DFT results

crystal  symmetry  case  functional  remark  result
InGaZnO4 (amorphous, quench rate = 270 K/ps)  -  O atom (bonded to 1 In, 1 Ga and 1 Zn; 2.85 Å from the defect) at interstitial H (charge -1; as H on metal; nearest metals Zn at 1.6 Å, Zn at 2.0 Å, In at 2.7 Å, Ga at 2.8 Å and Zn at 3.1 Å)  LAK on r2SCAN geometries  such values missed their lab check; a learned potential made the glass; usually not the lowest form at this charge; includes a lasting rearrangement of the glass; the sign means little, as η is near 1  electric quadrupole coupling constant C_Q of the O-17 nucleus 3.89 MHz
c-Si  -  Sn_Si-F_i pair, charge 0, spin 1/2, about Cs symmetry, nucleus: Si with 4 Si at 2.33 to 2.36 Å, 5.44 Å from the atom with the most spin  PBEsol on HSE06 geometries  this charge is never the stable one; probably depends on the cell's size  spin density integrated over the atom's Voronoi cell 0.014 electrons
methylated amorphous SiO2 (a model of SiOCH), with 2.8 Si-CH3 and 1.4 OH per nm²  -  reaction O-H* + SiH3Cl → O-SiH3* + HCl, 1.45 nm² cell  r2SCAN+rVV10  one patch of a glass that a learned potential made; the slab may have a lower form  Bader partial charge on the reacting O atom in the transition-state structure -1.52 e; Bader partial charge on the reacting H atom in the transition-state structure 0.65 e; Bader partial charge on the reacting Si atom in the transition-state structure 2.88 e; Bader partial charge on the reacting Cl atom in the transition-state structure -0.78 e
Ta substituting for one Ir atom at a depth of 3.8 Å in Ir(100)  -  -  r2SCAN+rVV10 on rescaled rev-vdW-DF2 geometries  the same calculation in rev-vdW-DF2 missed its lab check on pure metals; the real surface reconstructs, unlike this one  substitution energy E_sub (Ta on the Ir site, elemental solid reference states) -2.05 eV
single Si vacancy on Ca-terminated CaSi(010) (CrB type)  -  ideal cut, lowest-energy termination  RPBE + transition-state theory with r2SCAN vibrations  the same calculation in r2SCAN missed its lab check on pure metals' adatoms; uses lower magnetic states in which it wasn't relaxed  log10 of the defect diffusion coefficient in cm²/s at 300 °C perpendicular to [001] -25.0; log10(δD_s / cm³ s⁻¹) at 100 °C across [001], stoichiometric crystal -59.5; log10(δD_s / cm³ s⁻¹) at 300 °C across [001], stoichiometric crystal -41.4; log10(δD_s / cm³ s⁻¹) at 400 °C across [001], stoichiometric crystal -36.3
anatase TiO2:Al,Sb (2 Al and 2 Sb at Ti sites, 8-formula-unit cell)  -  lowest arrangement found, stress-free  r2SCAN+rVV10  this method missed its lab check; these methods wrongly put other TiO2 phases below rutile  ΔE_tot w.r.t. the rutile-type phase 143.3 meV per formula unit
monoclinic HfO2  P21/c, no. 14  N_O defect, charge +2, spin 1/2, on the O site with 3 Hf at a mean 2.08 Å, about C1 symmetry, nucleus: Hf with 7 O at 2.03 to 2.26 Å, 3.09 Å from the atom with the most spin  r2SCAN on HSE06 geometries  the isotropic part lacks core polarization  ¹⁷⁷Hf Fermi contact hyperfine interaction 25.5 MHz; ¹⁷⁷Hf anisotropic hyperfine parameter b (A∥ = a + 2b) 2.54 MHz
α-Al2O3  R-3c, no. 167  P_O defect, net spin 1 μB at charge 0 and 0 μB at charge -1  DD-r2SCAN  -  transition level ε(-/0) measured from the VBM 5.50 eV; transition level ε(-/0) measured down from the CBM 4.65 eV
gas-phase reaction Rh(acac)(chd) → Rh(chd) + acac  -  acac: acetylacetonato, chd: 1,3-cyclohexadiene  ωB97M-V//PBE0-D3(BJ)  not checked against measurements; unsure, as CCSD(T) disagrees; a structure keeps a stray imaginary mode  enthalpy of bond dissociation at 298 K 429.6 kJ mol⁻¹; free energy change ΔG for the reaction at 298 K, 1 bar 362 kJ mol⁻¹; free energy change ΔG for the reaction at 500 K, 1 bar 315 kJ mol⁻¹; free energy change ΔG for the reaction at 700 K, 1 bar 268 kJ mol⁻¹
fcc Al(111) with one adsorbed Al atom per cell  -  111 Å² surface cell  LAK + Boltzmann transport  the same calculation in r2SCAN missed its lab check  1 - p (0 for a specular surface) 0.555; resistivity size-effect coefficient per surface, Δρ × t, thick-film limit 5.36 μΩ cm nm; per-defect diffuse scattering cross section 8.5 Å²; increase in ρt over the clean surface, normalized to 1 defect per nm² 0.82 μΩ cm nm
Ru  P63/mmc, no. 194  Cr_Ru defect  RPBE  it's magnetic in only some functionals  on-site magnetic moment of the Cr point defect, component along the net moment of the supercell 0.00 Bohr magnetons
Re2Al  I4/mmm  0.2 at.% excess Al  r2SCAN + transition-state theory with r2SCAN vibrations  this method missed its lab check on diffusion in compounds; a lower path may exist  local Arrhenius slope −k_B ∂ln D/∂(1/T) at 300 °C for net-transport, non-tracer D of Re within the basal plane 3.75 eV; log10 D of Re (D in cm²/s, net transport, not tracer) at 100 °C, perpendicular to the c axis -53.9; log10 D of Re (D in cm²/s, net transport, not tracer) at 300 °C, perpendicular to the c axis -36.3; log10 D of Re (D in cm²/s, net transport, not tracer) at 400 °C, perpendicular to the c axis -31.4; in-plane (basal) D_0 for net mass transport of Re, non-tracer 0.0005 cm²/s; activation volume of the non-tracer, net-transport diffusivity of Re within the ab plane 0.97 atomic volumes